Calculated properties

| Formula | Symmetry | Case | Theory | Remark | Result |
|---|---|---|---|---|---|
| PbI2 | P3m1 | sheet, 1 layer | r2SCAN+rVV10 | - | CBM depth below vacuum 3.7 eV |
| La8Te11S | C2 | - | r2SCAN | - | cell volume per atom 41 Å^3/atom |
| TaTi2Si3(100) slab | P2/m | film thickness 5.6 Å | r2SCAN | - | average DOS within approximately ±0.2 eV of the Fermi level 0.764 states/eV per atom |
| Al2MnWO8(100) slab | Cmmm | film thickness 9.3 Å | r2SCAN+rVV10 | doubtful: the cell isn't fully relaxed | largest on-site spin moment 3.510 μ_B |
| MgRh4Ge6 | I-42m | - | r2SCAN | - | lattice constant a 6.437 Å; c-axis lattice parameter 9.055 Å; density 7.717 g/cm3; average nearest-neighbour interatomic distance 2.451 Å; shortest interatomic contact 2.392 Å |
| chalcopyrite copper gallium telluride | - | Cu-site Pt (PtCu), 1/8 substitution | r2SCAN+rVV10 | doubtful: it includes the strain energy of another functional's geometry | energy of substitution 0.8 eV |
| ordered FePd2Se0.5S1.5 | Cm | - | PET-OMat-S (machine-learned potential) | - | compression modulus 115 GPa |
| RhZn2Ga | P63/mmc | - | PBEsol+DMFT | - | calculated energy band gap 0.0 eV |
| MgZn2P2 | P-3m1 | - | HSE06 | - | calculated Eg^dir 2.049 eV; hole effective mass mh* harmonically averaged over directions 0.275 mₑ |
| PdNb2S6 | C2/m | neutral Pd interstitial, 27-atom cell, from the pure elements | LDA | doubtful: it includes the strain energy of another functional's geometry | defect formation energy -0.3 eV |
| RhNiCu2 | R-3m | neutral Ni monovacancy (VNi), 36-atom cell, chemical potentials of the pure elements | PBEsol | - | defect formation energy 1.7 eV |
| Y8GaAl2 | P-1 | neutral Ga self-interstitial (Ga_i), cell size N_atoms = 33 | BEEF-vdW | - | average DOS within approximately ±0.4 eV of the Fermi level 1.030 states/eV per atom |
| Cd4Zn2Se3Te3 | P3m1 | Cd-site Bi (BiCd) (site 3 of 4), 1/12 substitution | r2SCAN | - | lattice constant a 4.365 Å; c-axis lattice parameter 22.01 Å; ⟨dNN⟩ (dopant site, 4-fold coordination) 2.986 Å; relative variation of the volume per atom 1.601 % |
| Mg3SnSe4(100) slab | I-42m | film thickness 15.4 Å | PBEsol | - | surface energy σ 0.8 J/m^2 |
| 4Ha-niobium diselenide | - | - | r2SCAN-L | - | average DOS within approximately ±0.4 eV of the Fermi level 0.749 states/eV per atom |
| BiO2 | C2/c | (001) surface, 9.3 Å film | r2SCAN+D3(BJ) | - | surface energy σ 1.5 J/m^2 |
| Sc6S5 | C2/m | neutral Sc vacancy (site 2 of 2), 33-atom cell | LDA | - | average DOS within approximately ±0.4 eV of the Fermi level 0.490 states/eV per atom |
| MgAuAg3 | Cmcm | (110) surface, 7.9 Å film | MS-PBEl | doubtful: it includes the strain energy of another functional's geometry | surface energy σ 1.1 J/m^2 |
| CaTaIr(100) slab | P4/nmm | film thickness 6.7 Å | PBEsol | - | surface energy σ 1.7 J/m^2 |
| silicon arsenide | - | neutral Si monovacancy (VSi) (site 3 of 3) in a sheet, cell size N_atoms = 36 | HISS+SOC | - | calculated largest Eg near the Fermi energy 1.091 eV; calculated HOMO-LUMO gap 0.895 eV |
| SrAu2Ga2Sn(11-20) slab | P-3m1 | film thickness 6.8 Å | r2SCAN+SOC | - | average DOS within approximately ±0.2 eV of the Fermi level 0.389 states/eV per atom |
| TiTaAlC | P-6m2 | Ti-site Mn (MnTi), 1/8 substitution | HISS | - | average DOS within approximately ±0.4 eV of the Fermi level 0.228 states/eV per atom; spin polarisation near the Fermi level 3.08 %; total spin magnetic moment of the cell 3.748 μ_B; largest on-site spin moment 3.936 μ_B |
| ScHfZrAl3 | Imm2 | - | rev-vdW-DF2 | doubtful: it includes the strain energy of another functional's geometry | ΔHf -0.4 eV atom⁻¹ |
| ScPt2Zn | P63/mmc | neutral antisite Sc on the Pt sublattice (ScPt), cell size N_atoms = 32 | HSEsol | - | average DOS within approximately ±0.4 eV of the Fermi level 0.368 states/eV per atom |